Simulation summary

Ca2Cu3Mn3Ti2Tc6O24 (P2, No. 3) was studied in r2SCAN+U, where its shear modulus equals 84 GPa and its Young's modulus equals 222 GPa.
Ti3Ta3Mn6Ge5Si (P-62m, No. 189) was studied in r2SCAN, where its shear modulus equals 91 GPa and its Young's modulus equals 225 GPa.
Within r2SCAN, Ti3NbO8 (P2/m, No. 10) is found to have a shear modulus of 107 GPa and a Young's modulus of 276 GPa.
Within r2SCAN, LaCo2Ir2B4 (P-4, No. 81) is found to have a shear modulus of 99 GPa and a Young's modulus of 257 GPa.
chalcopyrite copper aluminum selenide (I-42d, No. 122) was studied in r2SCAN, where its shear modulus equals 32 GPa and its Young's modulus equals 83 GPa.
Within r2SCAN, Mn11Pb2As6 (P-3m1, No. 164) is found to have a shear modulus of 26 GPa and a Young's modulus of 68 GPa.
Within r2SCAN+rVV10, MgSn3Te4 (Pm-3m, No. 221) is found to have a shear modulus of 31 GPa and a Young's modulus of 76 GPa.
Within r2SCAN+rVV10, Ag2BiIO6 (R3) is found to have a shear modulus of 12 GPa and a Young's modulus of 33 GPa.
Within r2SCAN+rVV10, NiNb8Si2Te8 (I222, No. 23) is found to have a shear modulus of 27 GPa and a Young's modulus of 66 GPa.
Within r2SCAN+U, Cu2ThO4 (P42/nnm) is found to have a shear modulus of 70 GPa and a Young's modulus of 187 GPa.
Cu5FeAlRh5O13 (P3m1, No. 156) was studied in r2SCAN+U, where its shear modulus equals 50 GPa and its Young's modulus equals 137 GPa.
RbKS2 (P-62m) was studied in r2SCAN+rVV10, where its shear modulus equals 10 GPa and its Young's modulus equals 25 GPa.
Within r2SCAN, Sr2Th4H13 (Pmm2, No. 25) is found to have a shear modulus of 35 GPa and a Young's modulus of 91 GPa.
Be3SiB2 (Ia-3, No. 206) was studied in r2SCAN, where its shear modulus equals 196 GPa and its Young's modulus equals 421 GPa.
TmHf3O3N3 (I213) was studied in r2SCAN, where its shear modulus equals 95 GPa and its Young's modulus equals 247 GPa.
NaMgSiF7 (Imma, No. 74) was studied in r2SCAN, where its shear modulus equals 35 GPa and its Young's modulus equals 88 GPa.
GdCo (I41/amd) was studied in r2SCAN, where its shear modulus equals 25 GPa and its Young's modulus equals 64 GPa.
Within r2SCAN+U, Fe2W2O9 (Cmc21, No. 36) is found to have a shear modulus of 35 GPa and a Young's modulus of 72 GPa.
BaW2P2Se2 (Pmm2, No. 25) was studied in r2SCAN+rVV10, where its shear modulus equals 37 GPa and its Young's modulus equals 96 GPa.
tungsten(IV) oxide (WO2) (Pmna, No. 53) was studied in r2SCAN+U, where its shear modulus equals 76 GPa and its Young's modulus equals 196 GPa.
Within r2SCAN+rVV10, BaMgSb2 (Pnma, No. 62) is found to have a shear modulus of 25 GPa and a Young's modulus of 61 GPa.
Mn3IrAl (P212121) was studied in r2SCAN, where its shear modulus equals 77 GPa and its Young's modulus equals 193 GPa.
Within r2SCAN, Y2FeRu (I4/mmm, No. 139) is found to have a shear modulus of 44 GPa and a Young's modulus of 113 GPa.
V2AsO6 (Pc, No. 7) was studied in r2SCAN+U, where its shear modulus equals 129 GPa and its Young's modulus equals 328 GPa.